Computed values

compound & space group & method & remark & theoretical band gap [eV] & experimental value \\
\hline
hexagonal La5Ge3P & P6_3/mcm & hybrid DFT (HSE06) & - & 0.0 & - \\
Suzuki-type Li6MgBr8 & - & hybrid DFT (HSE06) & - & 6.0 & - \\
Ag2ZrF6 & P21/c & hybrid DFT (HSE06) & - & 4.5 & - \\
orthorhombic Pd2GaBi & Pmmn & hybrid DFT (HSE06) & - & 0.0 & - \\
monoclinic C12H10N2O4SZn & C2/c & hybrid DFT (HSE06) & - & 3.2 & - \\
Co2Ni4Pd3 & C2/m & DFT (r2SCAN) & - & 0.0 & - \\
monoclinic ZnCrAs2O7 & P2_1/c & hybrid DFT (HSE06) & - & 2.1 & - \\
cubic Cu7Ge & Fm-3m & DFT (r2SCAN) & - & 0.0 & - \\
tetragonal Sr3Al2O6 & I4/mmm & GW (G₀W₀@r²SCAN) & - & 4.5 & Sr3Al2O6 (Pa-3): band gap 6.3 eV \\
trigonal TbErGeBr2 & P3m1 & hybrid DFT (HSE06) & 4f levels left out & 0.4 & - \\
tetragonal ordered Ta0.75Nb0.25 & P4/mmm & DFT (r2SCAN) & - & 0.0 & - \\
GaUBr6 & C2/m & hybrid DFT (HSE06) & - & 1.5 & - \\
ScHf3Rh12 & P4/mmm & DFT (r2SCAN) & - & 0.0 & - \\
La2Pd4Sb3P & P-4m2 & hybrid DFT (HSE06) & - & 0.0 & - \\
Ta3Nb2Pt & P4/mmm & DFT (r2SCAN) & - & 0.0 & - \\
monoclinic SrZn2(AsO4)2 & P2_1/c & hybrid DFT (HSE06) & - & 5.1 & - \\
orthorhombic RbH2SeI & Pmma & hybrid DFT (HSE06) & - & 4.6 & - \\
rhombohedral Rb2Zn3PtF12 & R-3m & DFT (r2SCAN) & - & 2.3 & - \\
trigonal Ba2FeNbO6 & P-3m1 & hybrid DFT (HSE06) & - & 3.0 & - \\
monoclinic Ca6Bi2P & P2_1/c & hybrid DFT (HSE06) & - & 0.0 & - \\
RaSi7P10 & P1 & hybrid DFT (HSE06) & - & 1.4 & - \\
monoclinic Li3Cr2PuS6 & C2/m & DFT (r2SCAN) & - & 0.3 & - \\
Be2Am2SiO7 & P-421m & hybrid DFT (HSE06) & - & 3.3 & - \\
CsGaS2-mC16 & C2/c & hybrid DFT (HSE06) & - & 4.4 & - \\
cubic NbMn4Pt & F-43m & DFT (r2SCAN) & - & 0.0 & - \\
Cs2TlYBr6 & P21/c & hybrid DFT (HSE06) & - & 4.6 & - \\
monoclinic Ta2O3(SO3)2 & P2_1/c & hybrid DFT (HSE06) & - & 4.0 & - \\
rhombohedral NaHF2 & R-3m & hybrid DFT (HSE06) & - & 9.2 & - \\
monoclinic Ca2MnVO7 & Cm & hybrid DFT (HSE06) & - & 3.3 & - \\
hexagonal NbNiGa & P6_3/mmc & DFT (r2SCAN) & - & 0.0 & - \\
orthorhombic Na2SeO4 & Cmcm & DFT (r2SCAN) & - & 4.3 & - \\
monoclinic Ge7F16 & Cc & hybrid DFT (HSE06) & - & 5.8 & - \\